Simulation summary

We ran rev-vdW-DF2 on the reaction Ti(N(CH3)2)2(CH3)Cl* + H* → Ti(N(CH3)2)2Cl* + CH4* on Al-terminated Al3Ti(110) and found that its breaking Ti-C bond distance at the TS is 2.29 angstrom, its length of the forming C-H bond in the transition state is 1.50 angstrom, its abs(ν_imag) at the TS, rigid slab is 1001 1/cm, its net Bader charge of the adsorbate at the transition state is -1.52 e and its ZPE correction to the forward barrier is -0.02 eV.